First-principles data

Task: estimate the r2SCAN+rVV10 result for monoclinic NaSrTaS4 (sodium strontium tantalum sulfide) in P2_1/m, No. 11.
Answer: Sr quadrupolar coupling constant C_Q (absolute value) 24.1 MHz, Sr NQR frequency ν_NQR (highest line) 3.70 MHz, V_zz(Ta) 12.3 ×10²¹ V/m², asymmetry parameter η of the Ta EFG tensor 0.73, Ta quadrupolar coupling constant C_Q (absolute value) 945 MHz and Ta NQR frequency ν_NQR (highest line) 191 MHz